Calculated properties

Q: What does DFT (PBEsol) give for an isolated sheet of Bi2S3?
A: The mean electron effective mass is 0.14 m_e.

Task: estimate the rev-vdW-DF2 result for an isolated sheet of MgGeSi2O6 (R3, rhombohedral) (1 monolayer).
Answer: mean electron effective mass 1.12 m_e

Task: estimate the DFT-LDA result for ZrSiC2 (R3m, rhombohedral).
Answer: mean electron effective mass 0.50 m_e

Task: estimate the DFT-LDA result for LiSbO2 (P4mm).
Answer: mean electron effective mass 1.11 m_e

Task: estimate the DFT (PBE) result for Ge2Bi2Te5 (Cm, monoclinic) (remark: doubtful: the gap is so narrow that the bands may be inverted).
Answer: mean electron effective mass 0.16 m_e

Task: estimate the DFT (PBE) result for ordered BaZr0.5Hf0.5O3 (P4/mmm, tetragonal).
Answer: mean electron effective mass 0.53 m_e

Task: estimate the DFT (PBEsol) result for YLuSe2F2 (R-3m, rhombohedral).
Answer: mean electron effective mass 0.51 m_e

Task: estimate the LAK result for Pb2BiSb3O6S6 (P1, triclinic) (remark: doubtful).
Answer: mean electron effective mass 0.84 m_e